Simulation summary

## gaseous RuO(OH)2, name: dihydroxooxoruthenium
ωB97X-D3(BJ) results
remark: a ground state's spin is unsure
shortest Ru-O distance (center to ligand): 1.653 Å
longest Ru-O distance (center to ligand): 1.861 Å
smallest O-Ru-O angle: 119 degrees
largest O-Ru-O angle: 120 degrees

## gaseous Ru(acac)2(cod), acac: acetylacetonato, cod: 1,5-cyclooctadiene
PBE0-D3(BJ) results
shortest Ru-O distance (centre to ligand): 2.059 Å
longest Ru-O distance (centre to ligand): 2.071 Å
shortest Ru-C distance (centre to ligand): 2.165 Å
longest Ru-C distance (centre to ligand): 2.169 Å
intrinsic atomic orbital charge on the central Ru: 1.03 e
Bader charge on the central Ru: 1.27 e

## gaseous Ru(OMe)3⁺, triplet, cation of: trimethoxoruthenium
ωB97X-D3(BJ) results
shortest Ru-O distance (center to ligand): 1.768 Å
longest Ru-O distance (center to ligand): 1.780 Å
smallest O-Ru-O angle: 117 degrees
largest O-Ru-O angle: 126 degrees

## gaseous RuO2(OH)2⁻, doublet, anion of: dihydroxodioxoruthenium
ωB97X-D3(BJ) results
shortest Ru-O distance (center to ligand): 1.704 Å
longest Ru-O distance (center to ligand): 1.945 Å
smallest O-Ru-O angle: 82 degrees
largest O-Ru-O angle: 118 degrees